Relaxed structures from a DFT study of a Si vacancy near the interface of ZrO2/SiO2 on Si(001)

They can include metastable forms and reference structures, such as a clean host or a free molecule. Learned potentials proposed many of the starting structures, and made any amorphous part.

A periodic cell (H8O260Si243Zr66, charge +2), relaxed in HSE06:
577
Lattice="10.8885 10.8885 0 -10.8885 10.8885 0 1.0815 -0.3679 38.1182" pbc="T T T"
O -8.026 13.566 0.192
O 2.866 13.564 0.195
O -2.556 8.059 0.264
Si -1.422 9.22 0.3
Si -6.853 14.693 0.305
Si 4.04 14.691 0.309
O -2.56 18.958 0.256
Si -1.42 20.113 0.293
Si 1.597 1.682 0.426
Si 2.008 7.006 0.389
Si 1.6 12.571 0.432
Si 2.01 17.895 0.384
Si -3.684 6.923 0.524
Si -6.776 9.344 0.463
Si 4.112 9.344 0.461
Si -3.683 17.819 0.518
Si -1.708 3.525 0.646
Si -3.379 12.64 0.592
Si 7.509 12.638 0.59
Si -1.707 14.415 0.647
Si 0.249 8.096 1.577
Si -8.064 10.896 1.647
Si 2.83 10.895 1.65
Si 0.248 18.985 1.57
Si 3.024 5.41 1.737
Si -2.411 10.857 1.741
Si 8.477 10.857 1.74
Si -5.215 13.619 1.682
Si 5.676 13.615 1.688
Si 3.024 16.298 1.734
Si -2.581 5.329 1.835
Si -5.252 8.139 1.781
Si 5.638 8.142 1.779
Si -2.58 16.226 1.827
Si 0.103 2.704 1.876
Si 0.105 13.596 1.879
Si -1.099 6.737 3.023
Si -9.36 9.48 3.025
Si 1.534 9.481 3.027
Si -6.617 12.216 3.001
Si 4.277 12.213 3.009
Si -1.099 17.631 3.02
Si 1.559 4.103 3.087
Si 4.34 6.746 3.149
Si -3.853 9.518 3.076
Si 7.036 9.52 3.078
Si 1.564 14.993 3.091
Si -1.106 1.238 3.217
Si -3.962 4.044 3.193
Si -6.551 6.743 3.152
Si -1.103 12.128 3.215
Si -3.963 14.944 3.182
Si -7.983 8.132 4.412
Si -2.482 8.108 4.396
Si 2.916 8.134 4.415
Si -5.263 10.86 4.407
Si 5.632 10.858 4.418
Si -7.964 13.573 4.4
Si 2.931 13.575 4.404
Si -2.481 18.998 4.398
Si -2.541 2.639 4.477
Si 0.211 5.425 4.467
Si -10.64 10.776 4.521
Si 0.258 10.781 4.519
Si -2.538 13.544 4.459
Si 0.213 16.322 4.464
Si -5.249 5.408 4.562
Si -5.248 16.301 4.559
Si -1.164 4.034 5.805
Si 4.248 4.026 5.823
Si -3.832 6.775 5.827
Si 1.569 6.784 5.803
Si -1.146 9.437 5.817
Si -6.606 9.484 5.783
Si 4.29 9.483 5.796
Si -9.29 12.204 5.808
Si -3.905 12.192 5.798
Si 1.61 12.202 5.811
Si 6.987 12.174 5.829
Si -1.153 14.922 5.797
Si 4.256 14.91 5.834
Si -3.832 17.666 5.829
Si 1.564 17.674 5.812
Si -1.154 20.324 5.831
Si -2.521 10.827 7.13
Si 0.197 2.656 7.16
Si -2.504 5.39 7.2
Si 2.911 5.413 7.164
Si -5.236 8.127 7.159
Si 0.207 8.094 7.189
Si 5.667 8.127 7.176
Si -7.952 10.84 7.177
Si 2.955 10.848 7.189
Si 8.359 10.793 7.178
Si -5.254 13.558 7.152
Si 0.22 13.561 7.156
Si 5.642 13.555 7.171
Si -2.493 16.281 7.188
Si 2.913 16.303 7.163
Si 0.198 18.984 7.203
Si 1.534 4.068 8.502
Si 4.297 6.748 8.526
Si -3.849 9.475 8.509
Si 1.573 9.462 8.518
Si -6.582 12.206 8.528
Si -1.162 12.183 8.492
Si 9.707 12.182 8.521
Si -3.889 14.904 8.509
Si 1.574 14.939 8.517
Si 6.991 14.912 8.536
Si 4.292 17.64 8.525
Si 1.564 20.358 8.534
Si -1.153 6.757 8.567
Si 7.034 9.435 8.589
Si 4.325 12.201 8.554
Si -1.148 17.624 8.582
Si 2.901 2.691 9.825
Si 0.174 10.798 9.849
Si 0.193 5.385 9.919
Si 5.66 5.373 9.887
Si -2.529 8.123 9.92
Si 2.957 8.123 9.891
Si -5.219 10.826 9.859
Si 5.702 10.846 9.913
Si 11.037 10.784 9.875
Si -2.524 13.549 9.858
Si 8.339 13.535 9.894
Si 2.97 13.612 9.864
Si 0.229 16.272 9.911
Si 5.637 16.276 9.903
Si 2.944 19.011 9.893
Si 8.359 8.03 9.997
Si 1.534 1.317 11.114
Si 1.597 12.175 11.074
Si -1.221 4.033 11.234
Si 4.259 4.065 11.248
Si 1.566 6.782 11.241
Si -6.528 9.472 11.232
Si 4.362 9.468 11.239
Si -1.152 14.883 11.213
Si -3.91 6.759 11.257
Si 9.697 9.448 11.333
Si -1.186 9.495 11.3
Si -3.813 12.14 11.263
Si 7.019 12.19 11.336
Si 4.304 14.939 11.322
Si 1.587 17.652 11.263
Si 6.992 6.608 11.382
Si -7.921 10.92 12.416
Si 2.983 10.915 12.449
Si -5.495 13.26 12.396
Si 0.22 13.435 12.43
Si 0.146 2.595 12.471
Si -2.566 5.408 12.62
Si 2.9 5.423 12.63
Si 0.204 8.125 12.621
Si 0.238 19 12.645
Si -5.215 8.122 12.675
Si 5.711 8.119 12.67
Si 8.333 10.795 12.743
Si 5.674 13.572 12.707
Si -2.451 16.136 12.74
Si 2.945 16.348 12.665
Si -2.551 10.806 12.763
Si 1.49 14.865 13.737
Si 1.481 3.988 13.76
Si -9.211 9.573 13.806
Si 1.606 9.61 13.776
O -3.024 15.021 13.899
Si -1.177 6.772 13.966
Si 4.114 6.974 13.989
Si -1.136 12.245 13.969
Si 4.262 12.177 13.982
Si 9.77 12.168 13.983
Si -1.116 17.619 14.018
Si -6.628 12.138 14.056
Si 6.997 14.965 14.083
Si 4.237 17.762 14.098
Si -3.887 9.422 14.183
Si 7.005 9.426 14.2
Si -2.021 14.185 14.975
Si 2.599 2.523 15.142
Si 0.016 5.15 15.122
Si 2.599 13.39 15.135
Si -0.178 15.767 15.076
Si 0.562 0.169 15.209
Si 0.51 11.084 15.225
Si -2.183 2.923 15.253
Si -7.62 8.723 15.285
Si 3.22 8.834 15.278
Si -5.776 10.316 15.3
Si 5.104 10.38 15.282
Si -5.049 5.73 15.37
Si -2.652 7.805 15.508
Si 8.264 7.797 15.507
Si 5.531 6.228 15.627
O 1.565 1.378 15.656
O -1.064 4.044 15.707
O 1.546 12.26 15.662
O -3.832 6.727 15.797
O 7.04 6.672 15.758
H 0.827 5.768 16.192
O -2.831 13.667 16.301
H 0.477 16.116 16.338
O 3.042 3.347 16.468
O 3.009 14.22 16.463
O 0.281 10.244 16.611
O 8.175 13.043 16.587
O 0.313 21.122 16.598
O 2.471 8.678 16.741
H -5.495 10.795 16.683
H 5.386 10.771 16.691
O 2.472 19.516 16.74
O 5.099 16.292 16.776
O 4.98 5.597 16.953
O -1.985 8.088 16.979
O -2.038 18.941 17.014
Si 1.255 9.379 17.603
Si 1.28 20.254 17.592
Si -3.042 13.783 17.925
O 6.487 14.456 17.908
Si 2.545 3.384 18.021
O -0.869 5.922 18.02
Si 2.593 14.273 18.032
O -4.469 14.567 17.988
O 1.038 3.994 18.117
Si 7.854 13.609 18.076
O -0.838 16.851 18.08
Si -1.117 7.507 18.241
O 1.094 14.907 18.198
Si 5.324 15.54 18.185
Si 5.241 4.715 18.316
O 0.324 8.241 18.255
Si -1.127 18.425 18.285
O 0.3 19.175 18.274
O -1.634 14.434 18.428
O -1.675 3.488 18.539
O -8.26 12.784 18.593
O 2.657 12.781 18.613
O 3.764 4.211 18.731
Si -0.412 4.515 18.707
O -8.917 10.269 18.731
O 1.936 10.277 18.75
O 3.847 15.078 18.687
Si -0.367 15.434 18.733
O -3.362 12.459 18.795
O 7.428 12.429 19.061
O -4.938 5.581 19.345
O 5.859 5.655 19.452
Si -8.844 11.653 19.58
Si 2.054 11.662 19.597
O -1.89 7.766 19.657
O -1.908 18.687 19.697
O -4.246 10.201 19.944
O 0.543 1.255 19.952
O 0.564 12.177 19.976
O 6.628 10.124 20.065
Si -3.38 11.572 20.181
O -0.184 4.772 20.267
Si 7.514 11.469 20.349
O -0.207 15.654 20.3
O -1.799 11.262 20.442
O 9.107 11.171 20.518
Si -4.507 5.244 20.876
O -7.957 11.508 20.908
O 2.938 11.489 20.926
Si -4.523 16.142 20.953
Si -0.515 1.051 21.137
O -3.063 4.593 21.146
Si -0.532 11.97 21.124
O -3.078 15.476 21.138
Si -1.686 8.038 21.256
Zr -4.89 8.896 21.29
Si -1.709 18.935 21.302
Zr 5.962 8.869 21.425
O 5.294 15.096 21.515
O -4.519 6.722 21.553
O 6.369 6.721 21.639
O -0.496 8.986 21.591
O -3.881 12.24 21.565
O -5.611 15.09 21.556
O -0.505 19.863 21.641
O 7.065 12.125 21.742
O 3.276 16.696 21.742
O 3.254 5.805 21.774
O -0.866 2.445 21.947
Zr -1.177 4.503 21.904
O 4.119 8.275 21.947
O -0.861 13.358 21.947
Zr -1.197 15.398 21.936
O -6.709 8.284 21.957
O -3.033 8.651 22.03
O -1.572 6.644 22.124
O 7.854 8.648 22.119
O -1.595 17.528 22.147
O 2.836 3.203 22.242
O 2.875 14.079 22.236
O 1.583 18.63 22.214
Si 3.88 4.413 22.305
O 1.534 7.715 22.26
Si 3.905 15.304 22.279
O 0.144 0.31 22.42
O 0.065 11.194 22.417
Si 3.007 7.231 22.48
Si 3.048 18.123 22.451
O -5.46 10.329 22.595
O 5.333 10.348 22.69
Zr -7.769 11.971 22.837
Zr 3.161 11.955 22.847
O 0.387 4.845 23.232
Zr 0.67 9.265 23.195
O 0.392 15.735 23.238
Zr 0.706 20.142 23.194
O -8.292 10.002 23.342
Zr -3.319 6.693 23.395
O 2.557 10.002 23.371
Zr 7.582 6.715 23.463
Zr -4.304 11.84 23.512
Zr 6.578 11.791 23.648
O -6.017 12.871 23.628
O 4.885 12.88 23.701
O 1.584 1.859 23.812
O 1.589 12.735 23.781
O -4.419 5.077 23.928
O 3.853 15.535 23.927
O -4.422 15.971 23.941
O 3.845 4.633 23.953
O -2.038 4.924 24.006
O -2.487 12.944 24.037
O -2.036 15.821 24.033
Zr -0.465 1.574 24.06
O 3.341 7.259 24.144
Zr -0.464 12.465 24.055
O 8.408 12.938 24.099
O 3.364 18.142 24.116
O -4.991 7.667 24.156
O 5.872 7.685 24.16
Zr -6.424 9.256 24.192
Zr 1.855 14.751 24.241
Zr 1.835 3.872 24.266
Zr 4.411 9.262 24.267
Zr -0.475 6.078 24.822
O 0.565 7.882 24.772
O -0.244 10.66 24.846
O 10.639 10.655 24.846
O 0.591 18.753 24.753
O -2.169 7.491 24.862
O -4.648 10.245 24.918
Zr -0.455 16.952 24.851
O -2.142 18.394 24.906
O 6.231 10.203 25.001
Zr 5.027 5.981 25.112
Zr -3.391 14.558 25.143
Zr 7.509 14.562 25.143
Zr 5.036 16.869 25.095
O 3.71 11.233 25.191
O -7.183 11.259 25.156
O 0.116 14 25.345
O 0.106 3.108 25.358
O 1.366 5.525 25.556
O -4.316 12.636 25.568
O 6.583 12.617 25.645
O 1.392 16.407 25.554
Zr -6.352 13.118 25.801
Zr 4.543 13.125 25.845
O 2.71 3.053 25.988
O 2.711 13.936 25.975
O 5.589 14.946 26.041
Zr 2.127 7.351 26.141
O -7.169 8.814 26.096
O -5.305 14.948 26.053
Zr 2.158 18.243 26.121
O 3.705 8.799 26.161
O -4.18 6.303 26.449
O 6.709 6.304 26.447
O 3.744 6.069 26.636
O -2.284 9.798 26.607
O 8.607 9.804 26.647
O 3.763 16.962 26.629
O -1.113 6.042 26.698
O -1.094 16.92 26.723
Zr -4.077 10.694 26.815
Zr -2.588 7.621 26.879
Zr 8.307 7.622 26.914
Zr -0.369 10.452 26.912
Zr 10.529 10.456 26.914
Zr 6.811 10.681 26.887
O 1.478 0.814 26.99
O -2.898 3.785 27.041
O 1.283 9.163 27.013
Zr -7.853 10.499 27.014
O 1.473 11.707 27.001
O -2.9 14.667 27.036
O 1.291 20.044 26.994
Zr 3.025 10.501 27.054
O -0.955 12.384 27.145
O -0.949 1.495 27.168
Zr 0.94 2.756 27.263
Zr 0.938 13.65 27.253
O -6.167 11.809 27.431
O 4.716 11.805 27.468
O -4.401 8.885 27.67
O 6.508 8.853 27.705
Zr -4.381 4.948 28.022
Zr -4.385 15.827 28.023
O -0.912 7.979 28.13
O 1.887 6.899 28.189
O 1.908 17.793 28.178
O -0.907 18.858 28.15
O -0.495 3.96 28.326
O -3.628 12.058 28.265
O 7.269 12.057 28.314
O -0.498 14.836 28.329
O 2.256 3.79 28.446
O 2.259 14.675 28.439
Zr -1.998 13.397 28.535
Zr 8.895 13.411 28.545
Zr 3.358 5.498 28.637
O -5.969 14.583 28.596
O 4.923 14.577 28.581
Zr 3.361 16.388 28.63
O -2.857 6.217 28.674
O -2.856 17.094 28.681
Zr -0.926 5.908 28.873
Zr -0.924 16.784 28.89
O -5.68 6.425 28.975
O 5.208 6.417 28.98
O -8.076 9.711 28.995
O 2.791 9.715 29.027
O -0.266 10.369 29.011
O 10.64 10.361 29.01
Zr 0.829 8.549 29.13
Zr 0.847 19.43 29.121
Zr -5.28 12.785 29.338
Zr 5.612 12.798 29.354
O 0.892 1.908 29.52
Zr 5.788 8.347 29.55
Zr -5.102 8.368 29.524
O 0.89 12.795 29.528
O -3.584 14.365 29.554
O 7.304 14.375 29.565
O -5.477 10.526 29.799
O 5.413 10.508 29.801
O -7.16 12.421 30.018
O 3.735 12.421 30.036
O 0.153 6.984 30.258
O 0.176 17.866 30.258
Zr 2.349 2.987 30.352
O -1.654 12.755 30.424
O 9.246 12.76 30.43
Zr 2.347 13.874 30.351
O 2.871 5.129 30.516
O -3.505 8.25 30.541
O 2.879 16.012 30.509
O 7.392 8.232 30.553
Zr -7.278 10.383 30.664
Zr 3.622 10.382 30.681
Zr -0.001 11.395 30.749
Zr 10.893 11.395 30.743
O -1.33 4.642 30.942
O -1.328 15.533 30.943
O 0.913 9.387 31.044
O 0.943 20.274 31.033
O -6.44 8.514 31.059
O 4.446 8.506 31.076
O -5.03 13.388 31.412
O 5.861 13.391 31.422
Zr -2.964 14.146 31.564
Zr 7.93 14.149 31.573
O 1.956 0.888 31.765
O 1.952 11.773 31.773
O 1.079 14.596 31.85
O 1.078 3.702 31.853
Si -3.176 8.44 32.11
Si 7.723 8.431 32.12
O 3.539 3.42 32.212
Si -0.291 4.51 32.158
O 3.537 14.306 32.216
Si -0.289 15.402 32.161
O -3.801 4.945 32.277
Zr 0.273 7.906 32.324
O -3.806 15.831 32.27
Zr 0.288 18.797 32.318
O 2.429 7.234 32.438
O -1.713 7.89 32.374
O 9.89 10.983 32.445
O 2.436 18.123 32.428
O -1.698 18.776 32.375
O -3.429 9.983 32.495
O 7.467 9.976 32.498
O -1.005 10.994 32.452
Zr 2.535 5.204 32.635
Zr 2.539 16.094 32.631
Si -6.048 13.502 32.681
Si 4.838 13.501 32.687
O 0.357 5.844 32.779
O -3.05 12.625 32.819
O 7.845 12.617 32.817
O 0.361 16.736 32.78
O -4.357 7.609 32.94
O -7.685 9.863 32.867
O 3.202 9.861 32.875
O 6.542 7.605 32.951
Zr -6.806 7.988 33.146
Si 8.425 11.149 33.102
Si -2.472 11.155 33.104
O -6.637 12.031 33.057
O 4.249 12.029 33.059
O 4.758 5.973 33.158
Zr 4.076 7.983 33.16
Si -8.144 11.387 33.152
Si 2.741 11.386 33.159
O 4.756 16.86 33.151
O -1.074 3.608 33.292
Si -4.489 5.964 33.288
Si 6.402 5.959 33.289
O -1.069 14.499 33.296
O -5.456 14.194 34.037
O 5.432 14.193 34.042
O 0.294 8.712 34.141
O 0.305 19.602 34.137
O 1.924 0.797 34.478
O 1.925 11.682 34.486
O 2.437 5.222 34.595
O 2.441 16.112 34.591
O -3.687 5.852 34.706
O -2.611 10.963 34.727
O 8.288 10.961 34.726
O -3.678 16.729 34.703
Si -0.878 3.438 34.941
Si -0.873 14.326 34.944
O 3.421 7.627 35.016
O 3.428 18.517 35.004
O 0.641 2.883 35.312
O 0.645 13.77 35.317
O 3.5 2.514 35.541
O -1.248 4.9 35.513
O -1.624 7.451 35.467
O -2.062 13.386 35.467
O 3.502 13.4 35.547
O 8.824 13.386 35.467
O -1.24 15.788 35.519
O -1.617 18.338 35.46
Si 1.969 1.936 35.636
Si 2.45 6.46 35.629
Si -0.133 8.125 35.571
Si 1.971 12.823 35.643
Si -5.766 13.664 35.559
Si 5.126 13.66 35.563
Si 2.458 17.353 35.623
Si -0.126 19.014 35.566
Si -2.398 6.047 35.681
Si -3.053 12.13 35.748
Si 7.837 12.126 35.746
O 6.226 12.449 35.701
O -4.664 12.456 35.704
Si -2.391 16.935 35.679
O 0.948 6.983 35.936
O 0.957 17.876 35.934
O -0.087 9.188 36.832
O -5.45 14.648 36.83
O 5.446 14.641 36.834
O -0.084 20.08 36.826
O 1.888 1.218 37.093
O 2.875 5.877 37.091
O 1.89 12.106 37.099
O 2.885 16.768 37.084
O -3.026 5.974 37.181
O -3.026 16.868 37.176
O -2.729 11.659 37.253
O 8.16 11.656 37.252
H -0.143 3.593 37.441
H -5.039 9.553 37.378
H 5.846 9.551 37.374
H -0.141 14.478 37.441
O -6.779 7.849 38.111
O 4.109 7.847 38.112
